Computed values

| formula | system | functional | remark | ΔE_r (each adsorbed species calculated separately) [eV] |
|---|---|---|---|---|
| the reaction Al(CH3)3* → Al(CH3)2* + CH3* on Al-terminated RuAl(100) precovered with 1.9 PF3 per nm² | 1.07 nm² cell | RPBE//rev-vdW-DF2 | this method puts whole depositions too far uphill; an adsorbed state may be short-lived | 0.18 |